Calculated properties

r²SCAN+rVV10//rev-vdW-DF2 gives the reaction Si(CH3)2(OC(CH3)(CHC(CH3)(O)))* → Si(CH3)(OC(CH3)(CHC(CH3)(O)))* + CH3* on Co(0001) (remark: the same calculation in rev-vdW-DF2 missed its lab check; its magnetic state may differ from rev-vdW-DF2's) a forward activation barrier from the adsorbed reactant of 0.79 eV.